[optB86b-vdW] Au1 Cu2 in I4_1/amd, tetragonal, (001) facet, film 23.0 angstroms in thickness (remark: doubtful: it includes the strain energy of another functional's geometry): surface energy γ = 1.37 J/m2
[DFT-PBEsol] Ag1 O2 Tl1 in R-3m, rhombohedral, substitutional Au impurity at the Ag site (Au(Ag)), Au doping level: 6.25% (remark: doubtful): DOS near E_F (about ±0.4 eV) = 0.290 states/eV per atom
[LAK] Al2 As3 Ga1 in Cmc2_1, orthorhombic, (110) facet, film 12.0 angstroms in thickness (remark: doubtful: it includes the strain energy of another functional's geometry): surface energy γ = 0.72 J/m2
[DFT (LDA)] Ag1 Al3 Ge2 La3 in P-62m, hexagonal, (10-10) facet, film 6.3 angstroms in thickness: vacuum work function = 2.77 eV
[hybrid DFT (HSE06)] Ca1 Ga1 Rh1 Sr1, (11-20) film, film thickness ~11 Å, plane indexed on the ordered lattice, Sn replacing the outermost Ga atoms (remark: doubtful: this k-mesh is coarse for a metal): vacuum work function = 3.36 eV
[DFT-PBEsol] In3PAs2 in Pm, Fe substituting for In (site 3 of 6), 8.33% Fe: total spin magnetic moment of the cell = 2.972 μ_B, max. atomic spin moment m_s = 2.427 μ_B
[MACE-MPA-0 (machine-learned potential)] Bi1 O6 Sn1 Sr2 in Fm-3m, cubic: volume = 15.4 Å³/atom
[EAM (force field)] Mo1 Ta5 in P-3m1, trigonal: elastic constant C44 = 67.97 GPa, Poisson's ratio (Hill) = 0.335, polycrystalline P-wave velocity = 4.379 km s⁻¹, polycrystalline transverse sound velocity = 2.181 km s⁻¹, Debye temperature from elastic wave velocities = 280.4 K
[r2SCAN-L] Fe1 O6 Ru1 Sr2 in Fm-3m, cubic: volume = 12.1 Å³/atom
[BLYP] Al3 Co2 Nb1 in P4/mmm, tetragonal, neutral Al-site vacancy (V(Al)) (4-fold site), 24-atom supercell, elemental reference states (remark: doubtful: it includes the strain energy of another functional's geometry): formation enthalpy = 2.01 eV
[DFT (r2SCAN)] Bi2 Ca2 S1 Sr2 in I4/mmm, tetragonal, (100) facet, film 5.2 angstroms in thickness: average nearest-neighbour interatomic distance = 2.981 Å, film thickness (nucleus to nucleus) = 3.495 Å, shortest interatomic distance = 2.664 Å
[hybrid DFT (HSE06)] Ge1 Nb1 Ti1 in I4/mmm, tetragonal, (001) facet, film 14.2 angstroms in thickness: computed bandgap energy = 0.00 eV